Computed values

Crystal & Symmetry & System & experimental value & Theory & Remark & Formation energy from the elements [eV/atom] \\
\hline
Gd2Mo0.5Ti1.5O7 & I41/a & random alloy & - & r²SCAN+U & - & -3.4 \\
Ca$_{0.125}$Sr$_{0.875}$SnO$_3$ & Pnma & random substitutional alloy & - & DFT-r2SCAN & - & -2.5 \\
SrLaPd intermetallic & Cmcm & - & - & r²SCAN+rVV10 & - & -0.5 \\
Ni$_{1.75}$Mg$_{0.25}$GeO$_4$ & Fd$\bar{3}$m & random substitutional alloy & - & r²SCAN+U & - & -1.7 \\
strontium technetium bromide SrTcBr$_6$ & C2/m & - & - & r²SCAN+rVV10 & - & -1.2 \\
Bi1.5In0.5Se3 & R-3m & random alloy & - & r²SCAN+rVV10 & - & -0.5 \\
Bi0.5Sc0.5FeO3 & R3c & random alloy & - & r²SCAN+U & - & -2.1 \\
Rb2NpI6 & R-3 & - & - & r²SCAN+rVV10 & - & -1.4 \\
Al$_{1.875}$Lu$_{0.125}$O$_3$ & R$\bar{3}$c & random substitutional alloy & - & DFT-r2SCAN & - & -3.3 \\
InSbS$_2$ & R$\bar{3}$m & - & - & r²SCAN+rVV10 & - & -0.4 \\
C8H6Cl2O4 & Pnma & - & - & r²SCAN+rVV10 & - & -0.3 \\
niobium vanadium phosphide NbVP & Pnma & - & - & DFT-r2SCAN & - & -1.0 \\
La0.35Y0.65NbO4 & C2/c & random alloy & - & DFT-r2SCAN & - & -3.4 \\
Fe(OH)Br & C2/m & - & - & r²SCAN+U+rVV10 & - & -1.1 \\
Pt2Te3 & R-3m & - & - & r²SCAN+rVV10 & - & -0.4 \\
Mn0.25Y0.75CoGe & Pnma & random alloy & - & DFT-r2SCAN & One of its two starts of the spins gave no result, and may have been far lower, so its energies are only upper limits & -0.5 \\
rocksalt EuS & Fm$\bar{3}$m & - & formation enthalpy = -106.7 kcal/mol (298 K) & r²SCAN+rVV10 & - & -2.5 \\
ZrGeSi & Cmcm & random substitutional alloy & - & DFT-r2SCAN & - & -0.6 \\
Zr5CN4 & R-3m & - & - & DFT-r2SCAN & - & -1.8 \\
Y$_2$Mo$_{1.5}$Ti$_{0.5}$O$_7$ & Fd$\bar{3}$m & random substitutional alloy & - & r²SCAN+U & The cell didn't keep the structure that is given, since the atoms of one kind of site moved 0.10 Å together, so its values are those of a distorted form & -3.1 \\
chalcopyrite MgSiAs2 & I-42d & - & - & DFT-r2SCAN & - & -0.4 \\
potassium neodymium dysprosium telluride K$_4$NdDy$_3$Te$_8$ & R$\bar{3}$m & - & - & r²SCAN+rVV10 & - & -1.7 \\
GeSe$_{1.792}$S$_{0.208}$ & Fdd2 & random substitutional alloy & - & r²SCAN+rVV10 & - & -0.3 \\
Nb$_{0.75}$Tb$_{0.25}$B$_2$ & P6/mmm & random substitutional alloy & - & DFT-r2SCAN & - & -0.7 \\
Co$_{0.5}$Ir$_{1.5}$Al$_9$ & P2$_1$/c & random substitutional alloy & - & DFT-r2SCAN & - & -0.5 \\
CsSm(CO$_3$)$_2$ & C2/c & - & - & DFT-r2SCAN & - & -2.3 \\
zirconium cobalt arsenide ZrCoAs & Pnma & - & - & DFT-r2SCAN & - & -0.9 \\
Au2P2Se6 & C2/m & - & - & r²SCAN+rVV10 & - & -0.1 \\
barium rhodium selenide Ba$_4$RhSe & C2/m & - & - & r²SCAN+rVV10 & - & -0.8 \\
CdTe$_{0.629}$Se$_{0.371}$ & F$\bar{4}$3m & random substitutional alloy & - & r²SCAN+rVV10 & - & -0.6 \\
BiNi2Te2 & R-3m & - & - & r²SCAN+rVV10 & - & -0.1 \\
ZrZnV & Fd$\bar{3}$m & random substitutional alloy & - & DFT-r2SCAN & - & -0.1 \\